First-principles data

At the r²SCAN level, In_{Mn} in tetragonal Cu1 Mn1 Se2 Tl1 (I4̄m2, no. 119) (1 in 5) (remark: not the ground state) shows a cell spin magnetic moment of 19.07 Bohr magnetons and a largest atomic spin magnetic moment of 4.278 Bohr magnetons.
At the r2SCAN+D3(BJ)-ATM level, a neutral Sc vacancy (11-fold site) in Sc5Ga2Si (Fmmm) (32-atom cell, from the pure elements) shows a defect formation enthalpy ΔHf of 2.2 eV.
According to mBEEF, Sc_{Ca} (4-fold site) in orthorhombic Ca4 N2 Pd1 (Cmcm, no. 63) (1 in 16) has a theoretical maximum bandgap in the neighbourhood of the Fermi energy of 0.467 eV and a theoretical energy separation between the highest filled and lowest empty states of 0.000 eV.
At the BLYP level, orthorhombic Fe2 Mn1 Ni3 (Amm2, no. 38) shows a D(E) averaged from about 0.2 eV below to about 0.2 eV above EF of 1.221 states/eV per atom, a spin polarisation of the electronic states near the Fermi level of -13.96 % and a largest atomic spin magnetic moment of 2.614 Bohr magnetons.
At the r2SCAN+D3(BJ) level, V_{Rb}× in monoclinic Li2 Rb2 Te4 Zr1 (C2, no. 5) (36-atom cell, from the pure elements) (remark: doubtful: it includes the strain energy of another functional's geometry) shows a defect formation enthalpy ΔHf of 3.5 eV.
According to r²SCAN, rhombohedral Mn1 S1 Se3 Y2 (R3̄m, no. 166) (remark: doubtful: it includes the strain energy of another functional's geometry) has a formation energy referenced to the Fd3̄m phases of Y₂MnS₄ and Y₂MnSe₄ of 3.924 meV per atom.
At the MACE-MPA-0 (machine-learned potential) level, tetragonal Ca12 O4 Si1 Sn3 (P4/mmm, no. 123) shows an elastic-constant Debye temperature TD of 417.5 K.
According to vdW-DF-C09, orthorhombic In2 S2 Se2 Zn1 (Cmm2, no. 35) has an elastic-constant Debye temperature TD of 235.1 K.